With HISS + transition-state theory with r²SCAN prefactors, we obtain for H interstitial in 4:1:1 (In:Ga:Zn) amorphous In-Ga-Zn oxide (174-atom sample no. 2) (remark: a learned potential made the glass; the activation energy is too high, to judge by measurements; the highest saddle's energy is only estimated) a log10 diffusion coefficient (cm²/s) of the defect with charge +1 at T = 100 °C of -20.6, a log10 diffusion coefficient (cm²/s) of the defect with charge +1 at T = 200 °C of -16.7, a log10 diffusion coefficient (cm²/s) of the defect with charge +1 at T = 300 °C of -14.1 and a log10 diffusion coefficient (cm²/s) of the defect with charge +1 at T = 400 °C of -12.2.
With HISS + transition-state theory with r²SCAN prefactors, we obtain for H interstitial in 1:1:4 (In:Ga:Zn) amorphous In-Ga-Zn oxide (156-atom sample no. 5) (remark: a learned potential made the glass; the activation energy is too high, to judge by measurements) a log10 diffusion coefficient (cm²/s) of the defect with charge +1 at T = 100 °C of -20.9, a log10 diffusion coefficient (cm²/s) of the defect with charge +1 at T = 200 °C of -16.5, a log10 diffusion coefficient (cm²/s) of the defect with charge +1 at T = 300 °C of -13.6 and a log10 diffusion coefficient (cm²/s) of the defect with charge +1 at T = 400 °C of -11.6.
With HSE06 + transition-state theory with r²SCAN prefactors, we obtain for oxygen vacancy in amorphous gallium–zinc oxide (Ga:Zn atomic ratio 1:2) (156-atom sample no. 6) (remark: a learned potential made the glass; not checked against measurements) a log10 diffusion coefficient (cm²/s) of the defect with charge +2 at T = 100 °C of -16.3, a log10 diffusion coefficient (cm²/s) of the defect with charge +2 at T = 200 °C of -13.1, a log10 diffusion coefficient (cm²/s) of the defect with charge +2 at T = 300 °C of -11.1 and a log10 diffusion coefficient (cm²/s) of the defect with charge +2 at T = 400 °C of -9.7.
With r²SCAN + transition-state theory, we obtain for H interstitial in amorphous In-Ga-O (In:Ga = 2:1) (180-atom sample no. 6) (remark: a learned potential made the glass; the activation energy is too high, to judge by measurements) a log10 diffusion coefficient (cm²/s) of the defect with charge +1 at T = 100 °C of -19.7, a log10 diffusion coefficient (cm²/s) of the defect with charge +1 at T = 200 °C of -15.8, a log10 diffusion coefficient (cm²/s) of the defect with charge +1 at T = 300 °C of -13.2 and a log10 diffusion coefficient (cm²/s) of the defect with charge +1 at T = 400 °C of -11.4.
With DD-PBE0 + transition-state theory with r²SCAN prefactors, we obtain for oxygen vacancy in amorphous indium–zinc oxide (In:Zn atomic ratio 1:3) (mean over samples) (remark: a learned potential made the glass; not checked against measurements) a log10 diffusion coefficient (cm²/s) of the defect with charge +2 at T = 100 °C of -18.5, a log10 diffusion coefficient (cm²/s) of the defect with charge +2 at T = 200 °C of -14.9, a log10 diffusion coefficient (cm²/s) of the defect with charge +2 at T = 300 °C of -12.5 and a log10 diffusion coefficient (cm²/s) of the defect with charge +2 at T = 400 °C of -10.9.
Calculations on interstitial H in amorphous Ga-Zn oxide (Ga:Zn = 1:1) (162-atom sample no. 1) with HSE06 + transition-state theory with r²SCAN prefactors (remark: a learned potential made the glass; the activation energy is too high, to judge by measurements) yield a common logarithm of the defect's effective diffusion coefficient in cm² s⁻¹, 100 °C, E_F = E_C, trapping at charge -1 included of -18.0, a common logarithm of the defect's effective diffusion coefficient in cm² s⁻¹, 200 °C, E_F = E_C, trapping at charge -1 included of -14.3, a common logarithm of the defect's effective diffusion coefficient in cm² s⁻¹, 300 °C, E_F = E_C, trapping at charge -1 included of -11.9 and a common logarithm of the defect's effective diffusion coefficient in cm² s⁻¹, 400 °C, E_F = E_C, trapping at charge -1 included of -10.2.
With HSE06 (relaxed in HSE06) + transition-state theory with r²SCAN prefactors, we obtain for an O vacancy in amorphous In-Ga-Zn oxide (In:Ga:Zn = 2:1:2) (161-atom sample no. 4) (remark: a learned potential made the glass; not checked against measurements; corrected for the glass's own relaxation) a common logarithm of the defect's effective diffusion coefficient in cm² s⁻¹, 100 °C, E_F = E_C, trapping at charge 0 included of -21.0, a common logarithm of the defect's effective diffusion coefficient in cm² s⁻¹, 200 °C, E_F = E_C, trapping at charge 0 included of -16.9, a common logarithm of the defect's effective diffusion coefficient in cm² s⁻¹, 300 °C, E_F = E_C, trapping at charge 0 included of -14.2 and a common logarithm of the defect's effective diffusion coefficient in cm² s⁻¹, 400 °C, E_F = E_C, trapping at charge 0 included of -12.2.
With HSE06 (relaxed in HSE06) + transition-state theory with r²SCAN prefactors, we obtain for H interstitial in amorphous In-Ga-O (In:Ga = 1:2) (180-atom sample no. 5) (remark: a learned potential made the glass; the activation energy is too high, to judge by measurements) a log10 diffusion coefficient (cm²/s) of the defect with charge +1 at T = 100 °C of -18.3, a log10 diffusion coefficient (cm²/s) of the defect with charge +1 at T = 200 °C of -14.6, a log10 diffusion coefficient (cm²/s) of the defect with charge +1 at T = 300 °C of -12.1 and a log10 diffusion coefficient (cm²/s) of the defect with charge +1 at T = 400 °C of -10.4.